DFT results

r2SCAN+rVV10 gives Dy-substituted rutile TiO2 (16-f.u. supercell, 2 Dy_Ti, 1 oxygen vacancy) (most stable configuration found, fully relaxed cell, P1 symmetry) (remark: not checked against measurements; the rutile cell is partly reconstructed; the rutile cell can't hold a distortion that may lower it) a ⟨Ti–X⟩ bond length of 1.930 angstrom, a minimum Ti bond distance d_min of 1.760 angstrom, a Ti effective coordination number of 5.3, a Δr_max(Ti) from the ideal site of 0.49 angstrom, a ⟨Dy–X⟩ bond length of 2.233 angstrom and a minimum Dy bond distance d_min of 2.157 angstrom.